Compound  Case  Theory  Remark  Result
unsupported (-111) nanosheet comprising 6 cationic layers of m-Hf0.5Zr0.5O2 (P21/c)  Hf and Zr in alternate planes, bare, doped with 1 La for Hf and 1 F for O per 44 Å² cell, dopants in the outermost cation layer  r2SCAN+rVV10  not checked against measurements  average change in bond vectors upon doping, cation layer 1 counted from the surface near the dopants 0.29 Å; average change in bond vectors upon doping, cation layer 2 counted from the surface near the dopants 0.07 Å; average change in bond vectors upon doping, cation layer 3 counted from the surface near the dopants 0.02 Å; average change in bond vectors upon doping, cation layer 4 counted from the surface near the dopants 0.01 Å; average change in bond vectors upon doping, cation layer 5 counted from the surface near the dopants 0.00 Å; average change in bond vectors upon doping, cation layer 6 counted from the surface near the dopants 0.00 Å
a free-standing (0001) film of 7 cation layers cut from wurtzite (P63mc) ZnO  2×2 cell, with 2 × (OH⁻ added on the positive face and H⁺ added on the negative face), doped with 1 In for Zn and 1 N for O per 36 Å² cell, dopants in the middle layers  r2SCAN+rVV10  not checked against measurements  mean change on doping in the bond vectors of cation layer 1, counted from the polarization's positive face 0.01 Å; mean change on doping in the bond vectors of cation layer 2, counted from the polarization's positive face 0.01 Å; mean change on doping in the bond vectors of cation layer 3, counted from the polarization's positive face 0.05 Å; mean change on doping in the bond vectors of cation layer 4, counted from the polarization's positive face 0.08 Å; mean change on doping in the bond vectors of cation layer 5, counted from the polarization's positive face 0.05 Å; mean change on doping in the bond vectors of cation layer 6, counted from the polarization's positive face 0.02 Å
free-standing (010) slab of polar orthorhombic (Pca21) ZrO2 with 6 cation layers  polar c axis, 2×1 cell, bare, Ge-doped with 1 Ge replacing Zr per 54 Å² cell, dopants in the second cation layer  r2SCAN+rVV10  not checked against measurements  average change in bond vectors upon doping, cation layer 1 counted from the surface near the dopants 0.11 Å; average change in bond vectors upon doping, cation layer 2 counted from the surface near the dopants 0.18 Å; average change in bond vectors upon doping, cation layer 3 counted from the surface near the dopants 0.10 Å; average change in bond vectors upon doping, cation layer 4 counted from the surface near the dopants 0.03 Å; average change in bond vectors upon doping, cation layer 5 counted from the surface near the dopants 0.02 Å; average change in bond vectors upon doping, cation layer 6 counted from the surface near the dopants 0.01 Å
a free-standing (0001) film of 7 cation layers cut from α (corundum, R-3c) Al2O3  indexed on a 4.8 × 4.8 × 13.0 Å cell, 2×2 cell, bare, doped with 2 N for O and 1 O vacancy per 78 Å² cell, dopants in the second cation layer  r2SCAN+rVV10  not checked against measurements; includes a move of the O vacancy to the surface  average change in bond vectors upon doping, cation layer 1 counted from the surface near the dopants 0.31 Å; average change in bond vectors upon doping, cation layer 2 counted from the surface near the dopants 0.16 Å; average change in bond vectors upon doping, cation layer 3 counted from the surface near the dopants 0.04 Å; average change in bond vectors upon doping, cation layer 4 counted from the surface near the dopants 0.01 Å; average change in bond vectors upon doping, cation layer 5 counted from the surface near the dopants 0.00 Å; average change in bond vectors upon doping, cation layer 6 counted from the surface near the dopants 0.00 Å
free-standing (100) slab of polar orthorhombic (Pca21) ZrO2 with 6 cation layers  c-polar, clean 1×2 slab cell, 1 Hf substituting Zr per 51 Å² cell, dopants mid-film  r2SCAN+rVV10  not checked against measurements; the doped film is only metastable  average change in bond vectors upon doping, cation layer 1 counted inward from the surface, mean over both sides 0.01 Å; average change in bond vectors upon doping, cation layer 2 counted inward from the surface, mean over both sides 0.01 Å; average change in bond vectors upon doping, cation layer 3 counted inward from the surface, mean over both sides 0.01 Å
vacuum-separated HfO2 (001) slab containing 6 cation planes and constructed from the antipolar orthorhombic structure (space group Pbca)  indexed on a 10.0 × 5.2 × 5.0 Å cell, bare, doped with 1 Al for Hf and 1 interstitial H per 52 Å² cell, dopants in the middle layers  r2SCAN+rVV10  not checked against measurements  average change in bond vectors upon doping, cation layer 1 counted inward from the surface, mean over both sides 0.12 Å; average change in bond vectors upon doping, cation layer 2 counted inward from the surface, mean over both sides 0.08 Å; average change in bond vectors upon doping, cation layer 3 counted inward from the surface, mean over both sides 0.10 Å